gaseous FeCl2⁻, quartet, anion of: iron dichloride by ωB97X-D3(BJ) -> Hirshfeld charge on Fe -0.12 e, Hirshfeld atomic charge of each Cl -0.44 e, Hirshfeld spin density on Fe 2.88, spin population (Hirshfeld) of each chlorine atom 0.06
gaseous Fe(OH)⁻, quintet, anion of: hydroxoiron by ωB97X-D3(BJ) -> Hirshfeld charge on Fe -0.58 e, sum of Hirshfeld atomic charges over the OH ligand -0.42 e, Hirshfeld spin density on Fe 3.88, OH ligand Hirshfeld spin population 0.12
gaseous FeO⁻, quartet, anion of: iron monoxide by ωB97X-D3(BJ) -> Hirshfeld charge on Fe -0.40 e, Hirshfeld charge on O -0.60 e, Hirshfeld spin density on Fe 2.75, Hirshfeld spin density on O 0.25
gaseous Fe(C4H6)(CO)3⁺, doublet, cation of: (butadiene)tricarbonyliron by ωB97X-D3(BJ) -> Hirshfeld charge on Fe 0.10 e, Hirshfeld charge on the butadiene ligand 0.44 e, least positive Hirshfeld partial charge among the CO ligands 0.13 e, highest sum of the C and O Hirshfeld charges within one carbonyl ligand 0.16 e, Hirshfeld spin density on Fe 0.83, Hirshfeld spin population on the butadiene ligand 0.10
gaseous FeOF2⁻, sextet, anion of: difluorooxoiron by ωB97X-D3(BJ) -> Hirshfeld charge on Fe 0.42 e, Hirshfeld charge on O -0.57 e, Hirshfeld atomic charge of each F -0.42 e, Hirshfeld spin density on Fe 4.05, Hirshfeld spin density on O 0.68, spin population (Hirshfeld) of each fluorine atom 0.14
gaseous Fe(CO)4(SMe2)⁺, doublet, cation of: tetracarbonyl(dimethyl sulfide)iron by ωB97X-D3(BJ) -> Hirshfeld charge on Fe 0.02 e, least positive Hirshfeld partial charge among the CO ligands 0.11 e, highest sum of the C and O Hirshfeld charges within one carbonyl ligand 0.15 e, Hirshfeld charge on the dimethyl sulfide ligand 0.43 e, Hirshfeld spin density on Fe 0.90, min. Hirshfeld spin on one CO ligand 0.01
gaseous Fe(CO)3(N2), name: tricarbonyl(dinitrogen)iron by ωB97X-D3(BJ) -> Hirshfeld charge on Fe 0.02 e, least positive Hirshfeld partial charge among the CO ligands -0.05 e, highest sum of the C and O Hirshfeld charges within one carbonyl ligand -0.03 e, Hirshfeld charge on the dinitrogen ligand 0.11 e, Hirshfeld spin density on Fe 1.81, min. Hirshfeld spin on one CO ligand 0.00
gaseous Fe(CO)3(CNMe)⁻, doublet, anion of: tricarbonyl(methyl isocyanide)iron by ωB97X-D3(BJ) -> Hirshfeld charge on Fe -0.14 e, least positive Hirshfeld partial charge among the CO ligands -0.22 e, highest sum of the C and O Hirshfeld charges within one carbonyl ligand -0.19 e, Hirshfeld charge on the methyl isocyanide ligand -0.23 e, Hirshfeld spin density on Fe 0.93, min. Hirshfeld spin on one CO ligand -0.01
gaseous FeCl2(CO)⁺, sextet, cation of: carbonyldichloroiron by ωB97X-D3(BJ) -> Hirshfeld charge on Fe 0.67 e, Hirshfeld atomic charge of each Cl 0.01 e, Hirshfeld partial charge on the carbonyl (CO) ligand 0.31 e, Hirshfeld spin density on Fe 4.03, spin population (Hirshfeld) of each chlorine atom 0.45, Hirshfeld spin on the bound CO 0.08
gaseous FeO(OH)2⁺, quartet, cation of: dihydroxooxoiron by ωB97X-D3(BJ) (remark: a ground state's spin is unsure) -> Hirshfeld charge on Fe 0.85 e, net Hirshfeld charge on the single-atom oxygen ligand of the central iron 0.00 e, q$_{Hirshfeld}$ per OH ligand 0.07 e, Hirshfeld spin density on Fe 3.01, spin population (Hirshfeld) of the terminal oxygen attached to the central iron -0.51, Hirshfeld spin population on each OH ligand 0.25
gaseous FeI(CO), name: carbonyliodoiron by ωB97X-D3(BJ) -> Hirshfeld charge on Fe 0.31 e, Hirshfeld charge on I -0.29 e, Hirshfeld partial charge on the carbonyl (CO) ligand -0.01 e, Hirshfeld spin density on Fe 3.11, Hirshfeld spin density on I 0.02, Hirshfeld spin on the bound CO -0.13